Computed values

With r2SCAN on HSE06 geometries, we obtain for Rh on Si's site in 4H-SiC [P63mc] (4H polytype, charge -1, spin 1, on the hexagonal site of Si, about Cs symmetry, nucleus: Si with 4 C at 1.84 to 1.90 Å, 3.1 Å from the atom with the most spin, mean of 2 alike) (remark: the ground state is unsure; the isotropic part lacks core polarization) a ²⁹Si a_iso of -11.8 MHz and a silicon-29 dipolar hyperfine coupling constant (A∥ − A_iso)/2 of -0.61 MHz.
Calculations on a substitutional Bi dopant complexed with a substitutional Au dopant in elemental silicon (charge -1, spin 1/2, about C1 symmetry, nucleus: Si with 3 Si at 2.32 to 2.36 Å and 1 Au at 2.38 Å, with the most spin) with DD-PBE0 on HSE06 geometries (remark: the isotropic part lacks core polarization) yield a ²⁹Si a_iso of -90.7 MHz and a silicon-29 dipolar hyperfine coupling constant (A∥ − A_iso)/2 of -22.4 MHz.